According to r2SCAN+rVV10, monoclinic ZrIrS$_4$ (P2/m) has a total magnetic moment per atom of 0.0 Bohr magnetons per atom.
According to DFT (r2SCAN), cubic Rh$_3$Sn (Pm$\bar{3}$m) has a total magnetic moment per atom of 0.0 Bohr magnetons per atom.